Calculated properties

PBEsol ΔSCF on r²SCAN+rVV10 geometries predicts that a surface Rh atom (bonded to 9 Rh, and to Mo of the adsorbate; 0.1 Å below the adsorbate-free surface's top heavy atom) beside intact adsorbed MoCl5 on adsorbate-free Rh (111) facet (coverage 1.01 per nm²) (remark: its lab check passed, but had no case like this; includes a rearrangement of the slab) has a core-level Rh 3d5/2 binding energy (from the Fermi level, calibrated to one measured line) of 307.08 eV and a core-level Rh 3d5/2 binding-energy shift (relative to the substrate's own line) of -0.13 eV.